DFT-r2SCAN predicts that calcium rhodium copper germanide (Ca2Rh3CuGe4) (P-4m2) has an E_f of -0.64 eV per atom. DFT-r2SCAN predicts that intermetallic Y2CoCu (Amm2) has an E_f of -0.12 eV per atom. DFT-r2SCAN predicts that intermetallic Sc3Au4In (P4/mmm) has an E_f of -0.77 eV per atom. DFT-r2SCAN predicts that MgGe2Se3 (Immm) has an E_f of -0.55 eV per atom. DFT-r2SCAN gives SrMgZnGa2 (I-4m2) an E_f of -0.39 eV per atom. DFT-r2SCAN predicts that La2CrN3 (Immm) has an E_f of -1.26 eV per atom. DFT-r2SCAN predicts that AgAuCd2 (Fm-3m) has an E_f of -0.16 eV per atom. r²SCAN+rVV10 gives gold indium sulfide (AuInS2) (Ibam) an E_f of -0.48 eV per atom.